Calculated properties

| Compound | Case | Method | Remark | Binding energy (positive if bound) relative to interstitial H 6.9 Å into the amorphous InGaZn4O7 (Fermi level at the VBM of amorphous InGaZn4O7) [eV] | Binding energy (positive if bound) relative to interstitial H 6.9 Å into the amorphous InGaZn4O7 (Fermi level at mid-gap of amorphous InGaZn4O7) [eV] | Binding energy (positive if bound) relative to interstitial H 6.9 Å into the amorphous InGaZn4O7 (Fermi level at the CBM of amorphous InGaZn4O7) [eV] |
|---|---|---|---|---|---|---|
| W on Zn's site with added H near the interface of amorphous Al2O3 on amorphous InGaZn4O7 | 6.9 Å into the amorphous InGaZn4O7 from interface 1 | r2SCAN meta-GGA | one site in one model; not checked against measurements | -1.01 | -1.01 | -1.01 |